- clean (101) face of TiO2 in the anatase structure, surface Ti atom (bonded to 5 O, and to N of the adsorbate; 0.3 Å below the adsorbate-free surface's top heavy atom) beside the adsorbed product of the step Ta(NMe2)5 → Ta(NMe2)4* + NMe2*, coverage = 0.86/nm2: r2SCAN ΔSCF on r2SCAN+rVV10 geometries (remark: its lab check passed, but had no case like this; the product may have lower forms; less sure for a transition metal in a compound) Ti 2p3/2 core-level shift excluding final-state screening, relative to the same line of the substrate -0.58 eV